DFT results

Formula, Space group, Functional, "abs. cross section per particle volume (small sphere in water, 400–700 nm) [μm²/μm³]", "abs. cross section per particle volume (small sphere in water, 700–1350 nm) [μm²/μm³]"
Hf3ZrCN3, Pm-3m, r²SCAN, 51, 1.5